Computed values

r²SCAN run on Mg2Pt2Zn (Immm) (remark: metallic, and in good metals electrons carry most of the heat) finished: ratio of bulk to shear moduli (K/G) = 2.53, compressional wave velocity = 4.22 km/s, transverse sound velocity = 2.15 km/s, average acoustic velocity = 2.40 km/s, θD = 278 K, theoretical minimum κL = 0.72 W/m-K
r²SCAN run on AlMo4S8 (R3m) finished: ratio of bulk to shear moduli (K/G) = 1.80, compressional wave velocity = 6.02 km/s, transverse sound velocity = 3.40 km/s, average acoustic velocity = 3.78 km/s, θD = 429 K, theoretical minimum κL = 1.0 W/m-K